We ran HSE06 on orthorhombic In4AlPAs4 (space group Imm2, #44) and found that its d_max from In to its first coordination shell is 2.635 Å.

When monoclinic InGa3AlAs2Sb3 (space group Cm, #8) (under 3 GPa pressure) is calculated with HSE06, the d_max from In to its first coordination shell is 2.753 Å and the volume change is -4.596 %.

When In3GaP3As (space group Pm) (-0.75% biaxial strain in the (001) plane) is calculated with HSE06, the d_max from In to its first coordination shell is 2.633 Å and the out-of-plane strain ε⊥ for the (001) orientation is 0.489 %.

When monoclinic InSe (indium selenide) (space group C2/m, #12) (ε_biax = -1.5% in the (100) plane) is calculated with HSE06+D3, the d_max from In to its first coordination shell is 2.785 Å.

When orthorhombic Rh-In compound RhIn2 (space group Cmc2_1, #36) is calculated with r2SCAN, the d_max from In to its first coordination shell is 2.722 Å.

When InSb-IV (space group Cmcm, #63) (+2.4% [100] uniaxial strain) is calculated with PBEsol, the d_max from In to its first coordination shell is 3.524 Å and the avg. transverse strain εT is -0.155 %.

We ran HSE06 on monoclinic Ba3In2As3P (space group C2, #5) (under 1 GPa pressure) and found that its d_max from In to its first coordination shell is 2.720 Å and its volume change is -2.358 %.

We ran r2SCAN on orthorhombic La-In-Ga-Al compound La2InGa3Al4 (space group Amm2, #38) and found that its d_max from In to its first coordination shell is 2.755 Å.